| formula | space group | functional | orbital magnetic moment of the most magnetic atom (r2SCAN) [Bohr magnetons] |
|---|---|---|---|
| Sc3Fe8Al | R3m | r2SCAN with spin-orbit coupling in second variation | 0.040 |
| VMnFe4Si2 | R-3m | r2SCAN with spin-orbit coupling in second variation | 0.010 |
| ThFe4B | P6/mmm | r2SCAN with spin-orbit coupling in second variation | 0.024 |
| C40 VSi2 | P6422 | r2SCAN with spin-orbit coupling in second variation | 0.001 |
| ScFe3B2 | P6/mmm | r2SCAN with spin-orbit coupling in second variation | 0.046 |
| Fe2Ni5Al | P4/mmm | r2SCAN with spin-orbit coupling in second variation | 0.038 |
| MnNi6As | Fm-3m | r2SCAN with spin-orbit coupling in second variation | 0.012 |
| FeGa | R-3m | r2SCAN with spin-orbit coupling in second variation | 0.063 |